Calculated properties

compound	symmetry	method	formation energy [eV per atom]
Ca6HfO8	Fm-3m	r²SCAN+rVV10	-3.40
Ni3Fe2(HPO3)4(SeO3)2·2H2O	P-1	r²SCAN+U	-1.47